First-principles data

Calculations on Ga2O6SiZn (Pbcm) with DFT (r2SCAN) yield a ΔEf of -2.28 eV/atom. In experiments on KPO3 (monoclinic, P21/c), the formation enthalpy is -1246 kJ/mol. Calculations on KPO3 (potassium metaphosphate) (Pbcm) with r²SCAN+rVV10 yield a ΔEf of -2.47 eV/atom. Calculations on Ge3LaSc2 (P2_1/c) with DFT (r2SCAN) yield a ΔEf of -0.84 eV/atom. With r²SCAN+U, we obtain for MnO6Ti2 (I4_1md) a ΔEf of -2.79 eV/atom. Calculations on LaHfNbO5 (P21) with DFT (r2SCAN) yield a ΔEf of -3.45 eV/atom. Calculations on Fe5SSi2 (I4/mmm) with DFT (r2SCAN) yield a ΔEf of -0.21 eV/atom. With r²SCAN+rVV10, we obtain for Y2Sc2ZrP3 (Pnma) a ΔEf of -1.32 eV/atom. With r²SCAN+rVV10, we obtain for AgLaMgSe3 (Amm2) a ΔEf of -1.47 eV/atom. Calculations on N8Sr4Ti3V (P4mm) with revTPSS yield a ΔEf of -1.33 eV/atom. With DFT (r2SCAN), we obtain for Be3Co4Ga2 (P4/mmm) a ΔEf of -0.15 eV/atom. With DFT (r2SCAN), we obtain for CoNiScSi3Sm2 (Cmc2_1) a ΔEf of -0.76 eV/atom. Calculations on N16NaSr7Ti4V4 (Cm) with DFT (r2SCAN) yield a ΔEf of -1.40 eV/atom. Calculations on AgSnBr3 (Cm) with r²SCAN+rVV10 yield a ΔEf of -0.63 eV/atom. With DFT (r2SCAN), we obtain for Ag4HfO6Ti (P1) (treated as non-magnetic) a ΔEf of -1.78 eV/atom. Calculations on Mo3Ti (Fm-3m) with DFT (r2SCAN) yield a ΔEf of -0.10 eV/atom. Calculations on ClH2NRb2 (Pbcm) with r²SCAN+rVV10 yield a ΔEf of -1.05 eV/atom. Experiment gives YN (Fm-3m) a formation enthalpy of -71.5 kcal/mol (fcc, 298 K). Calculations on rock-salt yttrium(III) nitride (Fm-3m) with DFT (r2SCAN) yield a ΔEf of -1.96 eV/atom. Calculations on Cd3O5Pr (P-6m2) with DFT (r2SCAN) yield a ΔEf of -1.60 eV/atom. Calculations on Cr3FeLi12O20Ti4 (Pm) with r²SCAN+U yield a ΔEf of -2.63 eV/atom. With DFT (r2SCAN), we obtain for GeRuTi4 (P1) a ΔEf of -0.52 eV/atom. With DFT (r2SCAN), we obtain for Ba3O5Ru (P4/mmm) a ΔEf of -2.12 eV/atom. Calculations on Fe2VGe (Fm-3m) with DFT-PBEsol yield a ΔEf of -0.32 eV/atom. With DFT (r2SCAN), we obtain for Al5Fe2Ga3 (Pc) a ΔEf of -0.05 eV/atom. Calculations on As3MoNi3 (P1) with r²SCAN+rVV10 yield a ΔEf of -0.26 eV/atom. Calculations on anti-Ruddlesden-Popper Ca4OSb2 with r²SCAN+rVV10 yield a ΔEf of -1.88 eV/atom. With r²SCAN+rVV10, we obtain for Au2MoPd2Te5 (P1) a ΔEf of -0.22 eV/atom. With r²SCAN+U, we obtain for FeO5ScTa (Cc) a ΔEf of -2.99 eV/atom. With DFT (r2SCAN), we obtain for Al5InMn3 (P4/nmm) a ΔEf of -0.21 eV/atom. With DFT (r2SCAN), we obtain for Fe3LaO6 (Iba2) a ΔEf of -2.12 eV/atom. With r²SCAN+rVV10, we obtain for Au2ISb (P-3m1) a ΔEf of 0.23 eV/atom. Calculations on CuNaNi3O8 (R-3m) (treated as non-magnetic) with r²SCAN+U yield a ΔEf of -0.86 eV/atom. With r²SCAN+rVV10, we obtain for AlNO4 (Pcca) a ΔEf of -1.48 eV/atom.